When PbTeO3 (space group P21/c) is calculated with r²SCAN, the E_form is -1.3 eV per atom. We ran PBEsol on Li9Mg2CdO3 (space group P-3m1, #164) and found that its E_form is -0.8 eV per atom. When Rb2MgIBr3 (space group Immm, #71) is calculated with PET-MAD-S 1.6+D3(BJ) (machine-learned potential), the E_form is -2.0 eV per atom. We ran r²SCAN+D3(BJ) on In3Al3Sb2As4 (space group P3m1, #156) (remark: doubtful: it includes the strain energy of another functional's geometry) and found that its E_form is -0.4 eV per atom. When MoZr2N (space group Immm) is calculated with r²SCAN, the E_form is -0.7 eV per atom. When Co2B (space group I4/mcm) is calculated with SevenNet-l3i5 (machine-learned potential), the E_form is -0.3 eV per atom. When ScMn3Ag12 (space group P4/mmm) is calculated with MACE-MPA-0 (machine-learned potential) (remark: not the ground state), the E_form is 0.1 eV per atom. When HfPdAu (space group I4mm, #107) is calculated with PET-OMat-S (machine-learned potential), the E_form is -0.8 eV per atom. When Nb4GaC2As (space group P-6m2, #187) is calculated with BEEF-vdW, the E_form is -0.6 eV per atom. When MoAu2 (space group Cmcm, #63) is calculated with N12, the E_form is 0.3 eV per atom. When SrNi2Sn2 (space group I4/mmm, #139) is calculated with r²SCAN, the E_form is -0.4 eV per atom. When Pt5NiP (space group P4/mmm) is calculated with PBEsol, the E_form is -0.2 eV per atom. When Ga2AsSb (space group Amm2) is calculated with SevenNet-0 (machine-learned potential), the E_form is -0.2 eV per atom. When MnFe4Co2Pd (space group P4/mmm, #123) is calculated with PBEsol, the E_form is 0.1 eV per atom. When MgRhSi2 (space group P21/m, #11) is calculated with LDA (remark: doubtful: it includes the strain energy of another functional's geometry), the E_form is -0.5 eV per atom. We ran LDA on GeIn2Te4 (space group I-4, #82) (remark: doubtful: it includes the strain energy of another functional's geometry) and found that its E_form is -0.1 eV per atom. When CdTiTeO6 (space group P-31c, #163) is calculated with SevenNet-l3i5 (machine-learned potential), the E_form is -1.7 eV per atom. When WTiCo8Al2 (space group P3m1, #156) is calculated with PET-OMat-S (machine-learned potential), the E_form is -0.2 eV per atom. We ran r²SCAN+D3(BJ) on C6H10ClNO2 (space group P-1) and found that its E_form is -0.4 eV per atom. We ran HSE06 on PVO4 (space group Cmcm, #63) and found that its E_form is -2.1 eV per atom. When Zr5Al2C3 (space group R-3m, #166) is calculated with vdW-DF-C09, the E_form is -0.8 eV per atom. When Sc4PSeS2 (space group P2/m) is calculated with PET-OMat-S (machine-learned potential), the E_form is -1.8 eV per atom. When KNiSbBr2Cl4 (space group C2, #5) is calculated with PBEsol, the E_form is -1.0 eV per atom. We ran PBEsol on ZnZrO3 (space group Pnma) and found that its E_form is -2.6 eV per atom. We ran PET-OMat-S (machine-learned potential) on Ti5In4 (space group I4/mmm, #139) and found that its E_form is -0.1 eV per atom. We ran HSE06 on CsRbWO4 (space group I-4, #82) and found that its E_form is -2.2 eV per atom. When Ga2TeS (space group P4/mmm, #123) is calculated with PET-OMAD-S (machine-learned potential), the E_form is -0.3 eV per atom. We ran BLYP on Au2Ga (space group Fm-3m, #225) and found that its E_form is 0.0 eV per atom. We ran SCAN+rVV10 on Ni2CuGa (space group P4/mmm, #123) and found that its E_form is -0.3 eV per atom. We ran AM05 on Cu9InSn2 (space group P-6m2, #187) and found that its E_form is 0.3 eV per atom. We ran r²SCAN on FeCoPb (space group P63/mmc, #194) and found that its E_form is 0.5 eV per atom. We ran PET-OMat-S (machine-learned potential) on Pd2AuIn (space group P42/mmc, #131) and found that its E_form is -0.4 eV per atom.